DFT results

We ran RPBE ΔSCF on r²SCAN+rVV10 geometries on a surface Mo atom (bonded to 10 Mo, and to 2 F of the adsorbate; 0.1 Å above the adsorbate-free surface's top heavy atom) beside reacted hexafluorobutadiene (split into C4F4 (on Mo) and 2 × F (on Mo)) on pristine Mo(110) (at a coverage of 0.89/nm²) (remark: its lab check passed, but had no case like this; other products may be lower) and found that its molybdenum 3d5/2 electron binding energy below the Fermi level after calibration against a single experimental peak is 228.04 eV and its Mo 3d5/2 BE shift from the substrate signal is 0.14 eV.